Calculated properties

amorphous oxide with a metal composition of In:Ga:Zn = 2:1:3, 36 Zn atoms, defect-free, melt-quenched sample 6 / r2SCAN (remark: not checked against measurements; a learned potential made the glass) / initial-state ΔBE(Zn 1s), avg. of the 26 atoms bonded to 4 O vs. avg. of all Zn 0.07 eV / initial-state ΔBE(Zn 1s), avg. of the 10 atoms bonded to 5 O vs. avg. of all Zn -0.19 eV
sinoite (N₂OSi₂), complex of N on the O site and B substituting for Si (N(O)–B(Si)), ground-state structure at each charge state q / HSE06 (remark: not checked against measurements) / V_rel (q = +1, E_F = VBM) -2.1 Å³ / relaxation volume for q = +1, E_F at the CBM 7.2 Å³
bilayer of GaSe-type In2SSe (S-In-In-Se from the bottom) in AbbA CaaC stacking, stacking sequence read from the bottom up, capital letters denote anions / optB86b-vdW (remark: not checked against measurements) / valence-band maximum (VBM) vs. vacuum above the slab -5.844 eV / conduction-band minimum (CBM) measured from the upper-surface vacuum level -4.693 eV
fluorite CoSi₂ Σ9 (221)[1-10] symmetric tilt grain boundary with Mn replacing Si, 0.79 at/nm² of solute / r2SCAN (remark: the functionals differ on the solute's moment) / Mn impurity moment 2.63 μ_B
W on Ga's site with added H near the interface of amorphous SiO2 on amorphous InGaZnO4, 0.3 Å into the amorphous InGaZnO4 from interface 1 / HISS (remark: one site in one model; one charge is only metastable; the glass itself may hold the carrier; the passivant doesn't stay bonded at the defect; includes a wider rearrangement of the stack; its depth differs with its charge; not checked against measurements) / (+2/+1) charge transition level above the VBM of amorphous InGaZnO₄ 4.44 eV / (+2/0) charge transition level above the VBM of amorphous InGaZnO₄ 4.33 eV
the reaction Al(Me-amd)* → Al* + Me-amd* on Al-terminated NiAl(100), Me-amd: N,N'-dimethylacetamidinate / harmonic transition-state theory on RPBE//rev-vdW-DF2 / 200 °C forward rate constant, log10(k/s⁻¹) 6.8 / 300 °C forward rate constant, log10(k/s⁻¹) 7.9 / 400 °C forward rate constant, log10(k/s⁻¹) 8.8 / log10(k_rev/s⁻¹) at 300 °C, per site at unit coverages 2.4
gaseous Rh(PH3), name: (phosphine)rhodium / binary-encounter-Bethe (BEB) theory on G0W0 levels//ωB97X-D3(BJ) (remark: not checked against measurements) / peak electron-impact total ionization cross section (TICS) 13.9 Å² / peak position of the electron-impact ionization cross section 64 eV
NH-decorated O vacancy near the interface of orthorhombic Hf₀.₅Zr₀.₅O₂(100) on an amorphous Al₂O₃ layer, 0.0 Å into the a-Al₂O₃ from interface 1 / HSE06 (remark: one site in one model; the passivant doesn't stay bonded at the defect; this method missed its lab check) / A_iso(14N) of the atom with the highest spin population, q = +3 33.1 MHz
Fd-3m diamond containing 1.4×10²¹ cm⁻³ of substitutional As (0.781% of all C sites), periodically doped with neutral impurities, r2SCAN cell parameters from before doping, excluding SOC / r2SCAN (remark: the same calculation in HSE06 missed its lab check) / optical mass for the same number of electrons added to the frozen bands of the undoped host 0.410 m_0 / unscreened intraband plasma energy ħω_p of the dopant-free host with the Fermi level rigidly shifted to the same electron density 2.16 eV
O dangling bond with three Hf back bonds close to the interface of amorphous HfO₂ on monolayer MoS₂, 1.4 Å into the amorphous HfO2 from interface 2, total charge 0, reaction: O-H + H′2 → O-H′ + HH′ / r2SCAN+rVV10 (remark: one path at one site in one model; more than one step, with one saddle converged; not checked against measurements) / energy of the transition state with respect to a lone neutral passivated site and a free H₂ molecule 1.32 eV
α-Al2O3 [R-3c], C on Al's site next to a vacancy of Al, charge +2, spin 2, about C1 symmetry, nucleus: Al with 6 O at 1.83 to 2.01 Å, 1.86 Å from the atom with the most spin / HSE06 (remark: the ground state is unsure; the isotropic part lacks core polarization) / a_iso(²⁷Al) -7.20 MHz / axial part b of the aluminum-27 hyperfine interaction (A∥ = A_iso + 2b) 0.32 MHz
gas-phase ion-pair formation e⁻ + Ti(NMe2)(OH)3 → Ti(OH)3⁻ + NMe2⁺ (rearranged) + e⁻ / B2GP-PLYP-D3(BJ)//ωB97X-D3(BJ) (remark: not checked against measurements) / thermochemical threshold at 0 K 8.69 eV
HfO₂(-111) (monoclinic, fluorinated, 18.3 F/nm²), one impact of a neutral 50 eV Ar atom, 75° off-normal incidence, trajectory 1.62 Å from F sitting 0.6 Å above the top and 1.93 Å from F sitting 1.8 Å above the top, 0 K substrate, depths referenced to the uppermost host atom, positive downward, negative above it / r2SCAN molecular dynamics (remark: one trajectory, not a mean) / distance from the impinging particle to its closest neighbor after 0.8 fs of simulation time 3.27 Å / distance from the impinging particle to its closest neighbor after 5 fs of simulation time 3.04 Å / distance from the impinging particle to its closest neighbor after 9.2 fs of simulation time 2.93 Å / distance from the impinging particle to its closest neighbor after 13.4 fs of simulation time 2.97 Å / distance from the impinging particle to its closest neighbor after 17.6 fs of simulation time 3.03 Å / distance from the impinging particle to its closest neighbor after 21.7 fs of simulation time 2.64 Å
HCOOH* → HCOO* + H* on Mo(110), 1.1 C6H5CH3 per nm² precoverage, lateral cell area: 1.75 nm² / rev-vdW-DF2 (remark: this method missed its lab check on clean surfaces' barriers; any barrier to entering the layer is left out) / TS energy vs. gas-phase reactant -1.15 eV
WF₆ (g) + 6 SiH(CH₃)₃ (g) = W (s) + 6 SiF(CH₃)₃ (g) + 3 H₂ (g) / CCSD(T) with measured sublimation enthalpies / change in enthalpy on reaction, ΔH, at 298 K -6.95 eV
Si-rich hydrogenated amorphous silicon nitride (a-SiN:H, 13 at.% H, Si₅₂N₅₆H₁₆ supercell), reaction Si-H + H2 → Si-H + H2 of one molecule with one Si-H bond, at one 1.5 Å bond picked for a low transition state, with the attacked Si bonded to 1 H, 1 N and 2 Si, and the leaving H to 1 Si / PBE0-D3(BJ) on r2SCAN+rVV10 geometries (remark: the same calculation in r2SCAN+rVV10 missed its lab check on reaction energies; the glass is a bond-switching model; an exchange, so it measures only a rearrangement of the glass; the search may have missed a lower form) / reaction energy E_rxn (w.r.t. the isolated molecule and bare glass, by-product outgassed, negative if downhill) 0.00 eV